1. Si(SiH3)⁺ + H + 2e⁻ channel in electron ionization of gaseous SiH3SiH: r²SCAN-D4//ωB97X-D3(BJ) (remark: not checked against measurements) thermochemical threshold energy at 0 K 10.95 eV
2. WO⁺ + Cl + 2e⁻ channel in electron ionization of gaseous WOCl: r²SCAN-D4//ωB97X-D3(BJ) (remark: not checked against measurements) thermochemical threshold energy at 0 K 12.55 eV
3. the gas-phase dissociative electron attachment e⁻ + COS → CO + S⁻: PBE0-D3(BJ)//ωB97X-D3(BJ) (remark: not checked against measurements) thermochemical threshold energy at 0 K 1.43 eV
4. gas-phase dissociative electron attachment e⁻ + Ti(NH2)(NMe2) → Ti(NMe2) + NH2⁻: PBE0-D3(BJ)//ωB97X-D3(BJ) (remark: not checked against measurements; a structure keeps a stray imaginary mode; a ground state's spin is unsure) thermochemical threshold energy at 0 K 3.43 eV
5. the gas-phase dissociative ionization e⁻ + MgH(NEtMe) → Mg(NEtMe)⁺ (rearranged) + H + 2 e⁻: B2GP-PLYP-D3(BJ)//ωB97X-D3(BJ) (remark: not checked against measurements) thermochemical threshold energy at 0 K 9.53 eV
6. Cl⁺ fragment ion production via e⁻ + WF2Cl3 → WF2Cl2 + Cl⁺ + 2e⁻ in the gas phase: ωB97M-V//ωB97X-D3(BJ) (remark: not checked against measurements) thermochemical threshold energy at 0 K 16.26 eV
7. gas-phase ion-pair formation e⁻ + AlHMe → AlMe⁺ + H⁻ + e⁻: ωB97M-V//ωB97X-D3(BJ) (remark: not checked against measurements) thermochemical threshold energy at 0 K 8.81 eV
8. gas-phase dissociative ionization e⁻ + ZrCl3(SMe) → ZrCl3 + SMe⁺ + 2 e⁻: ωB97M-V//ωB97X-D3(BJ) (remark: not checked against measurements) thermochemical threshold energy at 0 K 12.71 eV
9. gas-phase dissociative electron attachment e⁻ + BMe2(OEt) → BMe2⁻ + OEt: r²SCAN-D4//ωB97X-D3(BJ) (remark: not checked against measurements; a structure keeps a stray imaginary mode) thermochemical threshold energy at 0 K 5.60 eV
10. the gas-phase dissociative electron attachment e⁻ + SeO → Se + O⁻: B2GP-PLYP-D3(BJ)//ωB97X-D3(BJ) (remark: not checked against measurements) thermochemical threshold energy at 0 K 2.97 eV
11. dissociative electron attachment to gas-phase Ge(SH) giving Ge⁻ + SH: B2GP-PLYP-D3(BJ)//ωB97X-D3(BJ) (remark: not checked against measurements) thermochemical threshold energy at 0 K 2.16 eV
12. gas-phase dissociative electron attachment e⁻ + InPhCl2 → InCl2⁻ + Ph: r²SCAN-D4//ωB97X-D3(BJ) (remark: not checked against measurements) thermochemical threshold energy at 0 K -0.40 eV